beta-silicon nitride, complex of a substitutional oxygen impurity at the nitrogen site and a substitutional boron impurity at the silicon site (O_N–B_Si), on the N site with 3 Si neighbours at a mean 1.73 Å, net spin 0 μB at charge 0 and 1 μB at charge -1 / HISS (remark: one charge is never the lowest (negative U)) / ΔQ in the one-dimensional configuration coordinate diagram (0/-1) 1.36 amu^½ Å / ΔR_max between charge states 0 and -1 0.35 Å
V_N near the Al2O3/Al0.25Ga0.75N(0001) interface, 3.5 Å into the Al0.25Ga0.75N from interface 2, the N face, (000-1), of Al0.25Ga0.75N against Al2O3, at a site bonded to 4 Ga / DFT-HSE06 (remark: one site in one model; this method missed its lab check; includes rebonding) / ΔQ = (Σ m_i ΔR_i²)^½ between charge states +1 and -1 6.4 amu^½ Å
wurtzite GaN (P63mc), Be on Ga's site next to a vacancy of N, net spin 0 μB at charge +2 and 1 μB at charge +1 / DD-r²SCAN (remark: one charge is never the lowest (negative U)) / ΔQ in the one-dimensional configuration coordinate diagram (+2/+1) 4.06 amu^½ Å / ΔR_max between charge states +2 and +1 0.27 Å
interface-adjacent H interstitial in the SiO2/GaN(1-100) heterostructure, 3.5 Å into the amorphous SiO2 from interface 2, bonded to 1 O at charge +1, bonded to 1 Si at charge -1 / DFT-HSE06 (remark: one site in one model; one charge is only metastable; its depth differs with its charge; this method missed its lab check; includes rebonding) / ΔQ = (Σ m_i ΔR_i²)^½ between charge states +1 and 0 3.1 amu^½ Å
cubic boron arsenide (F-43m, no. 216), substitutional bismuth impurity at the boron site (Bi_B), net spin 0 μB at charge +2 and 1 μB at charge +1 / DFT-r2SCAN / ΔQ in the one-dimensional configuration coordinate diagram (+2/+1) 0.76 amu^½ Å / ΔR_max between charge states +2 and +1 0.04 Å
H interstitial close to the Ge(001)/Al2O3 interface, 0.9 Å into the amorphous Al2O3 from interface 1, the upper (001) face of Ge against Al2O3, bonded to 1 O at charge +1, bonded to 1 O at charge -1 / DFT-HSE06 (remark: one site in one model; includes a wider rearrangement of the stack; the H stays a proton, with its electrons on the stack's own atoms; this method missed its lab check; includes rebonding) / ΔQ = (Σ m_i ΔR_i²)^½ between charge states +1 and -1 13.6 amu^½ Å
h-boron nitride, boron monovacancy (V_B), net spin 1 μB at charge -2 and 0 μB at charge -3, in a metastable form at charge -2 / DFT-r2SCAN (remark: an unsure charge correction) / ΔQ in the one-dimensional configuration coordinate diagram (-2/-3) 4.79 amu^½ Å / ΔR_max between charge states -2 and -3 0.85 Å
O interstitial near the amorphous HfO2/amorphous InGaZn4O7 interface, 0.3 Å into the amorphous HfO2 from interface 2, bonded to 1 O at charge +2, bonded to 1 Hf + 1 In + 1 Zn at charge -2 / DFT-HSE06 (remark: one site in one model; includes a wider rearrangement of the stack; the defect moves or rebonds away from this site; not converged with the cell's size; this method missed its lab check; includes rebonding) / ΔQ = (Σ m_i ΔR_i²)^½ between charge states 0 and -2 12.2 amu^½ Å
rutile stannic oxide (P42/mnm, no. 136), substitutional zinc impurity at the tin site (Zn_Sn), net spin 2 μB at charge 0 and 1 μB at charge -1 / DD-r²SCAN (remark: the same atoms are lower as another defect) / ΔQ in the one-dimensional configuration coordinate diagram (0/-1) 3.41 amu^½ Å / ΔR_max between charge states 0 and -1 0.19 Å
rutile (titania), substitutional technetium impurity at the titanium site (Tc_Ti), net spin 0 μB at charge +3 and 1 μB at charge +2 / DFT-HSE06 (remark: depends on the cell's size) / ΔQ in the one-dimensional configuration coordinate diagram (+3/+2) 1.45 amu^½ Å / ΔR_max between charge states +3 and +2 0.10 Å
cubic zinc(II) selenide, zinc monovacancy (V_Zn), net spin 0 μB at charge 0 and 1 μB at charge -1, in a metastable form at charge -1 / DD-r²SCAN / ΔQ in the one-dimensional configuration coordinate diagram (0/-1) 13.16 amu^½ Å / ΔR_max between charge states 0 and -1 0.88 Å
monoclinic hafnium dioxide, complex of interstitial lithium and a substitutional strontium impurity at the hafnium site (Li_i–Sr_Hf), net spin 1 μB at charge 0 and 0 μB at charge -1, in a metastable form at charge -1 / DD-r²SCAN (remark: one charge is never the lowest (negative U)) / ΔQ in the one-dimensional configuration coordinate diagram (0/-1) 4.60 amu^½ Å / ΔR_max between charge states 0 and -1 0.34 Å
interstitial O near the interface of GeO2 on Ge(001), 1.2 Å into the Ge from interface 1, bonded to 2 Ge at charge 0, bonded to 2 Ge at charge -2 / DFT-HSE06 (remark: one site in one model; a metastable level; its rebonding leaves an atom further out short of a bond; not converged with the cell's size; its depth differs with its charge; this method missed its lab check) / ΔQ = (Σ m_i ΔR_i²)^½ between charge states -1 and -2 5.7 amu^½ Å
Cu2O (Pn-3m), Cl on O's site, net spin 1 μB at charge 0 and 0 μB at charge -1, in a metastable form at charge 0 / DD-r²SCAN (remark: it has rearranged away from the named sites; one charge is never the lowest (negative U)) / ΔQ in the one-dimensional configuration coordinate diagram (0/-1) 7.80 amu^½ Å / ΔR_max between charge states 0 and -1 0.53 Å
beta-gallia (C2/m, no. 12), complex of a gallium monovacancy and a substitutional fluorine impurity at the oxygen site (V_Ga–F_O), on the Ga site with 4 O neighbours at a mean 1.84 Å and the O site with 3 Ga neighbours at a mean 1.91 Å, net spin 1 μB at charge -1 and 0 μB at charge -2, in a metastable form at charge -2 / HISS / ΔQ in the one-dimensional configuration coordinate diagram (-1/-2) 2.56 amu^½ Å / ΔR_max between charge states -1 and -2 0.20 Å
monoclinic ZrO2 (P21/c), Se on O's site, on the O site with 4 Zr neighbours at a mean 2.21 Å, net spin 0 μB at charge +6 and 1 μB at charge +5, in a metastable form at charge +6 / DFT-HSE06 (remark: it has rearranged away from the named sites; one charge is never the lowest (negative U); an unsure charge correction) / ΔQ in the one-dimensional configuration coordinate diagram (+6/+5) 8.98 amu^½ Å / ΔR_max between charge states +6 and +5 0.74 Å
2H-aluminum nitride, substitutional palladium impurity at the aluminum site (Pd_Al), net spin 2 μB at charge +1 and 3 μB at charge 0 / HISS / ΔQ in the one-dimensional configuration coordinate diagram (+1/0) 1.73 amu^½ Å / ΔR_max between charge states +1 and 0 0.21 Å
alpha-quartz silicon dioxide, complex of an oxygen monovacancy and a substitutional zirconium impurity at the silicon site (V_O–Zr_Si), net spin 0 μB at charge +2 and 1 μB at charge +1, in a metastable form at charge +1 / HISS (remark: it has rearranged away from the named sites; one charge is never the lowest (negative U); an unsure charge correction) / ΔQ in the one-dimensional configuration coordinate diagram (+2/+1) 17.70 amu^½ Å / ΔR_max between charge states +2 and +1 1.76 Å
4H-silicon carbide (P63mc, no. 186), complex of a carbon self-interstitial and a substitutional magnesium impurity at the silicon site (C_i–Mg_Si), on the quasi-cubic site of Si, net spin 1 μB at charge +1 and 0 μB at charge 0, in a metastable form at charge +1 / DFT-HSE06 / ΔQ in the one-dimensional configuration coordinate diagram (+1/0) 0.83 amu^½ Å / ΔR_max between charge states +1 and 0 0.07 Å
diamond cubic Si (Fd-3m), Ge on Si's site next to Zn on Si's site, net spin 2 μB at charge 0 and 1 μB at charge -1 / DD-r²SCAN (remark: the spin is unsure) / ΔQ in the one-dimensional configuration coordinate diagram (0/-1) 1.24 amu^½ Å / ΔR_max between charge states 0 and -1 0.08 Å
carbon (Fd-3m, no. 227), interstitial boron (B_i), net spin 1 μB at charge 0 and 0 μB at charge -1 / DD-r²SCAN (remark: the same atoms are lower as another defect; may be a broken-symmetry spin state; it has rearranged away from the named sites) / ΔQ in the one-dimensional configuration coordinate diagram (0/-1) 1.08 amu^½ Å / ΔR_max between charge states 0 and -1 0.17 Å
interstitial H near the interface of Al2O3 on Si(001), 0.8 Å into the amorphous Al2O3 from interface 2, the lower (001) face of Si against Al2O3, bonded to 1 O at charge +1, bonded to 1 Si at charge -1 / DFT-HSE06 (remark: one site in one model; its depth differs with its charge; this method missed its lab check; includes rebonding) / ΔQ = (Σ m_i ΔR_i²)^½ between charge states +1 and -1 11.5 amu^½ Å
wurtzite zinc(II) oxide, complex of an oxygen monovacancy and a substitutional silver impurity at the zinc site (V_O–Ag_Zn), net spin 1 μB at charge +2 and 0 μB at charge +1 / DD-r²SCAN / ΔQ in the one-dimensional configuration coordinate diagram (+2/+1) 6.76 amu^½ Å / ΔR_max between charge states +2 and +1 0.58 Å
interstitial C near the interface of SiO2 on the polar faces of 4H-SiC, 4.5 Å into the amorphous SiO2 from interface 2, the C face, (000-1), of 4H-SiC against SiO2, bonded to 1 O + 1 Si at charge +2, bonded to 1 O + 2 Si at charge -2 / DFT-HSE06 (remark: one site in one model; includes a wider rearrangement of the stack; its rebonding leaves an atom further out short of a bond; involves a charge that breaks a bond of the interface's own; not converged with the cell's size; this method missed its lab check; includes rebonding) / ΔQ = (Σ m_i ΔR_i²)^½ between charge states 0 and -1 17.7 amu^½ Å
Ta on Hf's site near the interface of amorphous HfO2 on amorphous SiO2, 0.1 Å into the amorphous HfO2 from interface 2, at a site bonded to 7 O / DFT-HSE06 (remark: one site in one model; the glass itself may hold the carrier; includes a wider rearrangement of the stack; not converged with the cell's size; this method missed its lab check; includes rebonding) / ΔQ = (Σ m_i ΔR_i²)^½ between charge states -1 and -3 33.7 amu^½ Å
ordered Hf0.5Zr0.5O2 (Pc, no. 7), complex of interstitial hydrogen and a substitutional tungsten impurity at the hafnium site (H_i–W_Hf), net spin 2 μB at charge -1 and 1 μB at charge -2, in a metastable form at charge -2 / DFT-r2SCAN / ΔQ in the one-dimensional configuration coordinate diagram (-1/-2) 4.92 amu^½ Å / ΔR_max between charge states -1 and -2 0.23 Å
O interstitial near the amorphous HfO2/amorphous InGaZnO4 interface, 4.5 Å into the amorphous InGaZnO4 from interface 2, bonded to 2 O at charge +2, bonded to 1 In + 2 Zn at charge -2 / DFT-HSE06 (remark: one site in one model; a metastable level; the glass itself may hold the carrier; its depth differs with its charge; this method missed its lab check; includes rebonding) / ΔQ = (Σ m_i ΔR_i²)^½ between charge states 0 and -1 14.3 amu^½ Å
2H-MoS2 (P63/mmc), Ti on Mo's site, net spin 1 μB at charge -1 and 0 μB at charge -2 / DFT-r2SCAN (remark: an unsure charge correction) / ΔQ in the one-dimensional configuration coordinate diagram (-1/-2) 0.35 amu^½ Å / ΔR_max between charge states -1 and -2 0.02 Å
rutile germanium oxide (P42/mnm, no. 136), substitutional technetium impurity at the germanium site (Tc_Ge), net spin 2 μB at charge +1 and 3 μB at charge 0 / HISS / ΔQ in the one-dimensional configuration coordinate diagram (+1/0) 1.11 amu^½ Å / ΔR_max between charge states +1 and 0 0.09 Å
diamond-cubic germanium (Fd-3m, no. 227), complex of sulfur on a lattice site and boron on a lattice site (S_Ge–B_Ge), net spin 0 μB at charge +1 and 1 μB at charge 0 / DD-r²SCAN / ΔQ in the one-dimensional configuration coordinate diagram (+1/0) 3.47 amu^½ Å / ΔR_max between charge states +1 and 0 0.26 Å
IGZO (P2/m, no. 10), complex of an oxygen self-interstitial and a substitutional tungsten impurity at the indium site (O_i–W_In), with its cations ordered, on the In site with 6 O neighbours at a mean 2.19 Å, net spin 1 μB at charge +2 and 0 μB at charge +1, in a metastable form at charge +2 / DD-r²SCAN (remark: one charge is never the lowest (negative U)) / ΔQ in the one-dimensional configuration coordinate diagram (+2/+1) 5.75 amu^½ Å / ΔR_max between charge states +2 and +1 0.31 Å
zinc-blende CdTe (F-43m), Os on Cd's site, net spin 2 μB at charge 0 and 3 μB at charge -1 / HISS (remark: the spin is unsure) / ΔQ in the one-dimensional configuration coordinate diagram (0/-1) 4.40 amu^½ Å / ΔR_max between charge states 0 and -1 0.17 Å